Calculated properties

| Crystal | Space group | Functional | Magnetic moment [μ_B/atom] |
|---|---|---|---|
| UIn3 | Pm-3m | DFT-LDA | 0.00 |